Calculated properties

We ran r2SCAN+U on CsCuNiF5 (space group Imma) and found that its CBM effective mass is 2.70 mₑ.
We ran DFT (r2SCAN) on LaPtGa (space group No. 62) and found that its per-atom electron population of the occupied Ga(4s) states is 1.2, its barycentre of the filled part of the Ga 4s band referenced to the Fermi energy is -6.45 eV, its per-atom electron population of the occupied Ga(4p) states is 2.0 and its barycentre of the filled part of the Ga 4p band referenced to the Fermi energy is -2.70 eV.
We ran DFT (r2SCAN) on AgMnOSe (space group No. 129) and found that its mean net atomic charge of Ag from Bader analysis is 0.31 e, its mean net atomic charge of Mn from Bader analysis is 1.55 e, its mean net atomic charge of O from Bader analysis is -1.28 e and its mean net atomic charge of Se from Bader analysis is -0.58 e.
When Ag4B9Se9 (space group P-1) is calculated with DFT (r2SCAN), the electron m* at 16° relative to [111] is 0.32 mₑ, the electron m* at 9° relative to [11−1] is 0.52 mₑ and the electron m* at 15° relative to [1−10] is 0.83 mₑ.
We ran DFT (r2SCAN) on CdZnGa4S8 (space group No. 81) and found that its density of states effective mass for electrons is 0.25 mₑ, its effective conduction band density of states (300 K) is 3e+18 per cm³, its E_CB2 − E_CB1 is 0.85 eV, its valence-band hole effective mass is 1.2 mₑ, its hole DOS mass mdh is 4.2 mₑ and its effective density of states at the valence band edge at 300 K is 2.2e+20 per cm³.
We ran r2SCAN+U on Mo2O2(PO4)(P2O7) (space group No. 15) and found that its hole mass 10° off the bc-plane normal is 0.90 mₑ and its hole mass 10° off the c-axis is 11 mₑ.
When Sr3In2As4 (space group No. 15) is calculated with r2SCAN + spin-orbit coupling, the spin-splitting energy ΔE (VB) is 0.00 meV, the spin-splitting coefficient αVB is 0.00 eV Å, the conduction band spin-splitting energy is 0.00 meV and the conduction-band spin-splitting coefficient α is 0.00 eV Å.
We ran DFT (r2SCAN) on antimony-121 Mössbauer spectra of CuSbOS (space group No. 57) and found that its site-averaged isomer shift δIS (rel. to InSb) is -5.96 mm/s.
We ran r2SCAN shifted to the HSE06 gap on Rb2Zn5As4 (space group No. 63) and found that its a-axis refractive index at 589 nm is 4.17, its refractive index along the b axis at 589 nm is 4.47 and its refractive index n in the crystallographic c direction at λ = 589 nm is 4.21.
We ran DFT (r2SCAN) on ScPd5P (space group No. 123) and found that its Im ε_inter at ħω = 0.5 eV is 11, its Im ε_inter at ħω = 0.75 eV is 15, its Im ε_inter at ħω = 1 eV is 18, its Im ε_inter at ħω = 1.25 eV is 29, its Im ε_inter at ħω = 1.5 eV is 40 and its Im ε_inter at ħω = 2 eV is 33.
We ran DFT (r2SCAN) on KBaTaO4 (space group I4mm) and found that its calculated minimum direct band gap is 2.85 eV and its calculated Eg (with SOC) is 2.53 eV.
When Cs5TaO4Cl2 (space group No. 38) is calculated with r2SCAN+rVV10, the CBM effective mass is 0.48 mₑ.
We ran DFT (r2SCAN) on HfPdAgIn (space group F-43m) and found that its compression modulus is 141 GPa.
When CaNi4Al8 (space group No. 139) is calculated with DFT (r2SCAN), the reflectance at a wavelength of 450 nm is 55 %, the reflectance at a wavelength of 550 nm is 46 %, the reflectance at a wavelength of 633 nm is 46 % and the reflectance at a wavelength of 650 nm is 47 %.
When La2Zn2O5 (space group Pnma) is calculated with DFT (r2SCAN), the electron effective mass along [010] is 0.45 mₑ, the me* along a is 0.47 mₑ and the effective electron mass in the c direction is 0.51 mₑ.
We ran DFT (r2SCAN) on Y3Rh2IrSn3 (space group No. 189) and found that its EFG tensor eigenvalue Vzz for Y is -1.74 ×10²¹ V/m², its asymmetry parameter of the electric field gradient at Y is 0.41, its EFG tensor eigenvalue Vzz for Rh is 15.9 ×10²¹ V/m², its asymmetry parameter of the electric field gradient at Rh is 0.00, its EFG tensor eigenvalue Vzz for Sn is 3.33 ×10²¹ V/m² and its asymmetry parameter of the electric field gradient at Sn is 0.42.
We ran DFT (r2SCAN) on Ti45Se16 (space group C2/m) and found that its Fermi-level DOS projected onto Ti 3d orbitals (per eV per Ti atom) is 0.89 and its Fermi-level DOS projected onto Se 4p orbitals (per eV per Se atom) is 0.035.
We ran r2SCAN+rVV10 on C16H15NO5S (space group No. 2) and found that its hole effective mass along a direction 24° from [1−1−1] is 5.7 mₑ, its hole effective mass along a direction 10° from [111] is 17 mₑ and its hole effective mass along a direction 21° from [01−1] is 33 mₑ.
When NiOBr (space group P4/nmm) is calculated with r2SCAN+U+rVV10, the calculated band gap is 0.0 eV.
We ran r2SCAN+rVV10 on Ba3Y3ScSe8 (space group R-3m) and found that its EFG tensor eigenvalue Vzz for Sc is 0.06 ×10²¹ V/m², its asymmetry parameter of the electric field gradient at Sc is 0.00, its magnitude of e²qQ/h at the Sc site is 0.328 MHz and its highest Sc NQR frequency is 0.070 MHz.
We ran r2SCAN+U+rVV10 on NaLiCoCl4 (space group No. 5) and found that its enthalpy of formation is -1.6 eV atom⁻¹.
When Na2InAlTe4 (space group I-4) is calculated with r2SCAN+rVV10, the CBM effective mass is 0.31 mₑ.
When YAu6Ga (space group No. 12) is calculated with hybrid DFT (HSE06), the calculated band gap is 0.0 eV.
When antiperovskite Ni3InN is calculated with DFT (r2SCAN), the enthalpy of formation is -0.1 eV atom⁻¹.